DFT results

crystal & symmetry & theory & result \\
\hline
tetragonal ordered Ca3Ga0.5Al0.5 & I4/mmm & r2SCAN meta-GGA & Al quadrupolar coupling constant CQ (absolute value) 2.17 MHz; highest Al NQR frequency 0.652 MHz \\
Hf2PdZn6 & P-3m1 & r2SCAN meta-GGA & Pd quadrupolar coupling constant CQ (absolute value) 31.2 MHz; highest Pd NQR frequency 9.37 MHz; EFG tensor eigenvalue Vzz for Zn -1.47 ×10²¹ V/m²; electric field gradient asymmetry η at the zinc nucleus 0.96; Zn quadrupolar coupling constant CQ (absolute value) 4.33 MHz; highest Zn NQR frequency 1.15 MHz \\
tetragonal calcium chromium tantalum oxide (Ca2CrTaO6) & I4/m & r2SCAN+U & Cr quadrupolar coupling constant CQ (absolute value) 0.789 MHz; highest Cr NQR frequency 0.394 MHz; EFG tensor eigenvalue Vzz for Ta 0.71 ×10²¹ V/m²; electric field gradient asymmetry η at the tantalum nucleus 0.00; Ta quadrupolar coupling constant CQ (absolute value) 54.7 MHz; highest Ta NQR frequency 11.7 MHz \\
monoclinic BaAu11Ga intermetallic & C2/m & r2SCAN meta-GGA & Ga quadrupolar coupling constant CQ (absolute value) 41.9 MHz; highest Ga NQR frequency 21.0 MHz \\